Computed values

| Compound | System | Functional | Remark | Molecular adsorption energy (negative if bound) [eV] |
|---|---|---|---|---|
| bare Cu(111) surface | (1-ethyl-1,4-cyclohexadiene)(ethylbenzene)ruthenium adsorbed on a full inhibitor layer of acetylacetone (enol) (bound by Hacac → C5H7O2* + ½ H2; 2.7 per nm²), cell footprint 1.48 nm² | optB88-vdW//r2SCAN+rVV10 | not checked against measurements | -0.96 |
| model ruthenium native oxide, disordered RuO2 on Ru(0001), OH density 3.8 per nm² | dichlorobis(cyclopentadienyl)hafnium adsorbed, cell footprint 1.57 nm² | RPBE//r2SCAN+rVV10 | not checked against measurements; includes a rearrangement of the surface; its electronic state is in doubt; one patch of a glass that a learned potential made | 0.74 |
| bare Ru(0001) | tricarbonyl(trimethylenemethane)ruthenium adsorbed on a full inhibitor layer of 1-hexene (bound by BuCHCH2 → C6H11* + ½ H2; 4.4 per nm²), less one molecule per cell,, 1.57 nm² cell | r2SCAN+rVV10 | not checked against measurements; it binds more strongly between the inhibitors | -0.88 |
| bare TiN(100) | H2 adsorbed on a full inhibitor layer of pyrrole (bound by pyrrole → C4H4N* + ½ H2; 3.9 per nm²), 1.78 nm² cell | RPBE//r2SCAN+rVV10 | r2SCAN+rVV10 missed its lab check on layers' densities and losses; includes a rearrangement of the surface | 0.23 |
| bare Pt(111) | H2O adsorbed on a full inhibitor layer of butylphosphonic acid (bound by BuPO3H2 → PC4H10O3* + ½ H2; 4.8 per nm²), 1.67 nm² cell | optB88-vdW//r2SCAN+rVV10 | r2SCAN+rVV10 missed its lab check on layers' densities and losses | -0.37 |
| bare W(110) | H2 adsorbed on a full inhibitor layer of aniline (bound by aniline → C6H6N* + ½ H2; 2.7 per nm²), 1.48 nm² cell | RPBE//r2SCAN+rVV10 | r2SCAN+rVV10 missed its lab check on layers' densities and losses | 0.03 |
| chlorinated monoclinic HfO2(-111) slab with a terminal Cl density of 2.3 nm⁻² and a bridging Cl density of 6.9 nm⁻² | tricarbonyl(2,3-dimethylbutadiene)ruthenium adsorbed, cell footprint 1.31 nm² | HSE06-D3(BJ)//r2SCAN+rVV10 | not checked against measurements; includes the strain of a crowded layer | -0.74 |
| Cu2O(100) with 5.6 bridging OH per nm² (a model of copper's native oxide), carrying the product of O-H* + Ru(EtCp)(NC4H4) → O-Ru(EtCp)* + pyrrole | H2 adsorbed, cell footprint 1.43 nm² | HSE06-D3(BJ)//r2SCAN+rVV10 | not checked against measurements; the precursor's own reaction is doubtful | -0.14 |
| amorphous SiO2 surface bearing 4.1 OH groups per nm² | MoO2Cl2 adsorbed on a full inhibitor layer of phenol (bound by phenol + OH* → C6H5O* + H2O; 4.1 per nm²), cell footprint 1.45 nm² | optB88-vdW//r2SCAN+rVV10 | not checked against measurements; one patch of a glass that a learned potential made; the slab has a lower form | -0.61 |
| amorphous Al2O3 surface bearing 7.2 OH groups per nm² | MoO2Cl2 adsorbed on a full inhibitor layer of (dimethylamino)dimethyl(3,3,3-trifluoropropyl)silane (bound by SiMe2(C2H4CF3)(NMe2) + H* → SiC5H10F3* + C2H7N; 1.8 per nm²), less one molecule per cell,, cell footprint 1.11 nm² | r2SCAN+rVV10 | not checked against measurements; one patch of a glass that a learned potential made; the slab has a lower form | -1.52 |
| Si(100)-(2×1) with two Cl per dimer, one on each dimer atom | tetrakis(ethylmethylamido)hafnium adsorbed, cell footprint 1.18 nm² | HSE06-D3(BJ)//r2SCAN+rVV10 | not checked against measurements; an electron probably moves on adsorption; crowded by its periodic images | -0.81 |
| β-Si3N4(0001) with 6.0 OH and 6.0 NH per nm², carrying the product of O-H* + Ru(cymene)(chd) → O-Ru(cymene)(chd·H)* | H2 adsorbed, cell footprint 1.50 nm² | rev-vdW-DF2//r2SCAN+rVV10 | not checked against measurements; the slab has a lower form | -0.09 |